Simulation summary

When InGaPAs [Pm] (-1.5% biaxial strain in the (100) plane) is calculated with GGA-PBEsol, the lattice constant a is 7.118 Å, the lattice constant b is 4.005 Å, the lattice constant c is 6.976 Å, the density is 5.144 g/cm³, the mean distance to the nearest neighbour is 2.425 Å and the shortest distance from In to its first shell of neighbours is 2.505 Å.